Calculated properties

monoclinic ZrO2 (P21/c), defect pair of Mg replacing Zr and Ti replacing Zr, charge -1, spin 1/2, about C1 symmetry, nucleus: Zr with 7 O at 2.03 to 2.26 Å, 2.21 Å from the atom with the most spin
functional: r2SCAN on HSE06 geometries
remark: this charge is never the stable one; the isotropic part is numerically unsure by about 3 MHz; the isotropic part lacks core polarization; in a test radical the isotropic part was over 25% off the all-electron value
⁹¹Zr isotropic hyperfine coupling constant: 10.5 MHz

aqueous conversion of [Ta(C9H6NO)(OH)4] (distorted octahedral, singlet, ligand bound by 1 phenolic O and 1 ring N) to [Ta(C9H7NO)(OH)5] (octahedral, singlet, ligand bound by 1 phenolic O, protonated at ring N), balanced by liquid water; ligand, in any protonation state: 8-hydroxyquinolinate
functional: ωB97M-V/SMD//B3LYP-D4 with no outer waters
remark: not checked against measurements
standard Gibbs energy difference (products − reactants) at 25 °C: 28.9 kJ/mol

α-cristobalite SiO2(101) with 4.9 single silanols per nm², reaction Ta-O-H* + AlMe3 → Ta-O-AlMe2* + CH4 (next cycle's ligand exchange; following O-H* + TaCl5 → O-TaCl4* + HCl and then O-TaCl4* + H2O → O-TaCl3(OH)* + HCl and then O-TaCl3(OH)* + H2O → O-TaCl2(OH)2* + HCl and then O-TaCl2(OH)2* + H2O → O-TaCl(OH)3* + HCl and then O-TaCl(OH)3* + H2O → O-Ta(OH)4* + HCl; the grafted Ta is bonded to one O and one OH of the surface), 1.63 nm² cell
functional: rev-vdW-DF2//r2SCAN+rVV10
remark: r2SCAN+rVV10 missed its lab check on barriers
activation energy from the adsorbed state: 0.74 eV
transition-state energy relative to the separated reactants: -0.62 eV
reverse energy barrier from the product state before desorption: 1.95 eV

amorphous In-Ga-Zn oxide (In:Ga:Zn = 5:1:3), In atom (bonded to 5 O and 1 H; to 6 O without the defect; 2.24 Å from the defect) at an O vacancy holding one H (charge +1; as H on metal; the missing O was bonded to 3 In and 1 Zn; nearest metals Zn at 1.9 Å, In at 2.1 Å, In at 2.2 Å, In at 2.8 Å and Zn at 3.0 Å)
functional: LAK on r2SCAN geometries
remark: such values missed their lab check, which had only other elements; a learned potential made the glass
¹¹⁵In NMR quadrupolar coupling parameter C_Q: 159 MHz

beta-Si3N4 (P63/m), Al on Si's site next to Hf on Si's site, charge 0, spin 1/2, about Cs symmetry, nucleus: N with 3 Si at 1.75 to 1.77 Å, 2.83 Å from the atom with the most spin, mean of 2 alike
functional: PBEsol on HSE06 geometries
a_iso(¹⁴N): 5.20 MHz
¹⁴N dipolar HFCC A_dip (A∥ = A_iso + 2A_dip): 5.29 MHz
C_Q(¹⁴N): -1.19 MHz
spin density integrated over the atom's Voronoi cell: 0.101 electrons

metathesis reaction RhCl3 + In(CH3)3 → Rh(CH3)Cl2 + In(CH3)2Cl in the gas phase
functional: PW6B95-D3(BJ)//ωB97X-D3(BJ)
remark: not checked against measurements; a ground state's spin is unsure; part of the path wasn't followed, so the barrier may be higher
singlet TS enthalpy at 298 K with respect to the isolated reactants: -135.0 kJ/mol

c-BN, interstitial Ag atom, at the global minimum of its migration energy profile
functional: r2SCAN
remark: not checked against measurements
algebraically smallest eigenvalue of P_ij, the elastic dipole tensor, in the 0 charge state (positive if the crystal expands): 43.5 eV
second-largest principal component of the elastic dipole tensor for charge state 0 (positive if the defect expands the lattice): 57.7 eV
maximum eigenvalue of the elastic dipole tensor P_ij for q = 0 (positive = expansive): 79.2 eV

initially clean NiAl(110) after adsorption of 13.0 N atoms per nm², reaction NH3(g) → N(surface) + 3/2 H2(g), 0.92 nm² slab cell
functional: r2SCAN+rVV10
remark: this method missed its lab check; a rebuilt layer, which a real surface needn't reach; its electronic state is in doubt; r2SCAN+rVV10's magnetism here may be an artefact
mean ΔE_rxn from zero up to this coverage: 0.27 eV

bare rutile TiO2(110), reaction Ti* + iPrOH(g) → Ti(OiPr)* + H* (on O) at a top Ti atom (originally bonded to 5 O), 1.15 nm² cell
functional: ωB97M-V//r2SCAN+rVV10
remark: not checked against measurements; sensitive to the slab's thickness
ΔE of ligand uptake: -1.72 eV

SiH2I2 on Si-terminated C54 TiSi2(111) with a preadsorbed bromine density of 8.8 × 10¹⁴ atoms/cm², slab cell with a surface area of 1.36 nm²
functional: rev-vdW-DF2
remark: the surface itself rearranges; the layer rearranges into a lower form than its reference; the layer has a lower arrangement that the search missed; the search may have missed a lower arrangement of the layer; may include a further rebuilding of the surface; the layer is metastable
Bader charge on the adsorbate (net): 0.03 e
ΔΦ_ads: 0.01 eV
highest harmonic vibrational frequency of the adsorbate: 2199 cm^-1

wurtzite GaN (P63mc), defect pair of Li replacing Ga and a N-site vacancy, charge 0, spin 1/2, about Cs symmetry, nucleus: Ga with 4 N at 1.94 to 1.97 Å, 3.08 Å from the atom with the most spin, mean of 2 alike
functional: PBEsol on HSE06 geometries
remark: this charge is never the stable one
⁶⁹Ga quadrupole coupling constant: 7.97 MHz
spin density integrated over the atom's Voronoi cell: 0.005 electrons

a-In-Ga-O (cation ratio In:Ga = 1:1), O atom (bonded to 3 In and 1 Ga; 3.66 Å from the defect) at an O vacancy holding one H (charge -1; as H on metal; the missing O was bonded to 3 In and 1 Ga; nearest metals In at 1.6 Å, Ga at 1.7 Å, In at 2.4 Å, In at 2.4 Å and Ga at 3.6 Å)
functional: HSE06 on r2SCAN geometries
remark: such values missed their lab check; a learned potential made the glass; metals trap two of the electrons, and in HSE06 such forms are almost never as stable as charge +1
oxygen-17 quadrupolar coupling C_Q: 2.57 MHz

gas-phase addition Mo((CH3)3CN)2Cl2 + H2 → MoH((CH3)3CNH)((CH3)3CN)Cl2
functional: transition-state theory with Eckart tunneling on ωB97M-V//ωB97X-D3(BJ)
remark: not checked against measurements; may be far slower at low pressure
log10 of the reaction efficiency k/k_coll at 100 °C in the high-pressure limit: -23.0
log10 of the reaction efficiency k/k_coll at 200 °C in the high-pressure limit: -19.1
log10 of the reaction efficiency k/k_coll at 300 °C in the high-pressure limit: -16.5
log10 of the reaction efficiency k/k_coll at 400 °C in the high-pressure limit: -14.6

m-HfO2, defect pair of Sn replacing Hf and an interstitial N atom, charge +2, spin 1/2, about C1 symmetry, nucleus: Hf with 7 O at 2.02 to 2.24 Å and 1 N at 2.60 Å, 2.6 Å from the atom with the most spin
functional: HSE06
remark: the isotropic part lacks core polarization
isotropic hyperfine coupling constant of ¹⁷⁷Hf: 9.20 MHz
¹⁷⁷Hf anisotropic hyperfine parameter b (A∥ = a + 2b): 0.76 MHz

MoCl5(ads) → MoCl4(ads) + Cl(ads) on Mo(321) at a B precoverage of 16.2 nm⁻², slab cell with a surface area of 1.11 nm²
functional: optB88-vdW//rev-vdW-DF2
remark: the same calculation in rev-vdW-DF2 missed its lab check on clean surfaces' barriers; the search may have missed a lower arrangement of the layer; the clean surface was searched harder than the layer; the clean surface's value is doubtful
transition-state energy relative to that on the clean surface, both referenced to the gas phase: 2.94 eV

aqueous [WCl(OH)5]²⁻, octahedral, triplet
functional: B3LYP-D4/C-PCM with no outer waters
W–Cl bond length: 2.514 Å
minimum W–OH bond distance: 2.031 Å
maximum W–OH bond distance: 2.069 Å